revTPSS gives NaKS (#129) a calculated maximum bandgap in the neighbourhood of the Fermi energy of 2.770 eV and a calculated energy gap between occupied and unoccupied states of 2.770 eV.
HSE gives Cs3K2RbS6 (Imm2) (remark: doubtful: it includes the strain energy of another functional's geometry) an alloy formation enthalpy from the Imm2 parent compounds CsRbS₂ and CsKS₂ of -0.027 meV/atom.
PET-OMAD-S (machine-learned potential) gives a (100)-oriented ZrCaP surface (#129) (14.4 Å thick) a surface energy of 1.2 J m-2.
r2SCAN+rVV10 predicts that Pt₃Na₃K₃SbTe₅ (#8) (short dopant–dopant distance) (remark: doubtful: it includes the strain energy of another functional's geometry) has a defect pairing energy (negative when pairing is favourable) of -0.100 eV.
PET-MAD-S 1.6 (machine-learned potential) gives a (101̄0)-oriented Os₂B₃ surface (#194) (7.6 Å thick) a surface energy of 2.9 J m-2.
r²SCAN gives Al₄RhPt₃ (#229) a ΔE_f of -1.0 eV/atom.
r²SCAN gives a Cd dopant on a Cu site in CuAgF₆ (#148) (1/4 substitution) a total spin magnetic moment of the cell of 1 μ_B.
HSE predicts that a (112̄0)-oriented ordered YP₀.₈Sb₀.₂ surface (#166) (8.0 Å thick) has an E_vac − E_VBM of 3.9 eV.
HISS predicts that Nb5IrRh4 (P4/mmm) has a calculated E_gap of 0.0 eV.
HSE predicts that a (112̄0)-oriented PtCaP surface (#187) (16.1 Å thick) has a WF of 3.9 eV.
MS-PBEl gives CoCu₂GeO₅ (#12) a net spin moment of 0.6 μB per atom.
GGA-PBEsol gives Pt₄Pd₂Y₂Si (#12) a D(E) averaged from about 0.4 eV below to about 0.4 eV above E_F of 0.310 states/eV per atom.
LDA gives neutral Xe at an interstitial site in VCdCsCl₆ (#149) (27-site supercell, all Δμ = 0 relative to the elemental phases) (remark: doubtful: it includes the strain energy of another functional's geometry) a formation energy of 0.2 eV.
HSE gives a (001)-oriented Cu₁₃Ni₂ surface (#2) (13.9 Å thick) a D(E) averaged from about 0.2 eV below to about 0.2 eV above E_F of 0.274 states/eV per atom.
r²SCAN predicts that Fe2PtAl3 (P4/mmm) has a net spin moment of 0.0 μB per atom.
HSE predicts that BiPd₄Pt₄ (#139) has a D(E) averaged from about 0.2 eV below to about 0.2 eV above E_F of 0.666 states/eV per atom.